Calculations on Li2VO2F (110) [C2/m] (7.9 Å thick layer) with LDA (remark: doubtful: it includes the strain energy of another functional's geometry) yield a surface energy of 1.37 J/m². Calculations on a neutral Te monovacancy (V(Te)) (site 4 of 4) in ordered Cd0.5Zn0.5Te [P1] (32-atom supercell) with B3LYP yield a theoretical widest gap near the Fermi level of 2.387 eV and a theoretical gap between filled and empty levels of 2.387 eV. With PBE+D3(BJ), we obtain for a sheet of SnGeSe4 [P2/m] (1 layer) a theoretical band gap of 0.23 eV. With GGA-PBEsol, we obtain for a neutral Te monovacancy (V(Te)) (next to 3 Hg and 1 Mg) in MgCd2Hg3Te6 [P3m1] (36 atoms per supercell, pure elements as reference) a formation energy of 1.44 eV. Calculations on In3Ga2P3As2 [Cm] with GGA-PBE (remark: without LO-TO splitting) yield a highest zone-center phonon of 335 cm⁻¹. Calculations on Pb4SnTe5 (11-20) [R-3m] (9.1 Å thick layer) with rSCAN yield an ionization energy of 4.86 eV. Calculations on a neutral Sc monovacancy (V(Sc)) in ordered Sc0.5Ga0.5N [P3m1] (36-atom supercell) with GGA-PBEsol yield a net spin moment of the cell of 2.999 μB and a largest spin moment on one atom of 0.473 μB. Calculations on C substituting for N in theta-TaN [P-6m2] (1 in 18) with LDA (remark: doubtful) yield a density of states within about 0.4 eV of the Fermi level of 0.149 states/eV per atom.